1. aqueous conversion of [CdBr(H2O)5]⁺ (distorted octahedral, singlet) to [CdBr(H2O)3]⁺ (tetrahedral, singlet), any H2O consumed or released counted as liquid water: ωB97M-V/SMD//B3LYP-D4 with no outer waters (remark: not checked against measurements) standard Gibbs energy difference (products − reactants) at 25 °C 13.7 kJ mol⁻¹